r2SCAN run on Cd3SiO5 (P4/nmm), self-trapped electron (remark: no self-trapped carrier was found) finished: polaron stabilization energy = 0.00 eV
r2SCAN run on alpha-Sr2VO4 (I4/mmm), (101) surface, ending in half a plane of O over Sr finished: surface energy γ = 1.17 J m⁻²
HSE06 run on strontium orthogermanate (Pna21), Li dopant on a Sr site, 4a (0.2, 0.71, 0.14) finished: (−/+) thermodynamic transition level above the valence band edge = 0.96 eV, (−/+) thermodynamic transition level below the conduction band edge = 4.51 eV
r2SCAN run on Sc0.25Zr0.75Au3 (Pmmn), random alloy finished: ΔE_f = -0.58 eV atom⁻¹